Task: estimate the LDA result for InGa2P3 (space group P3m1) (-1.6% biaxial strain in the (0001) plane).
Answer: cell volume per atom 21.0 Å3/atom

Q: What does r²SCAN give for Sc2PSe (space group P4/mmm) (remark: without LO-TO splitting)?
A: The highest Γ-point phonon frequency is 300 1/cm.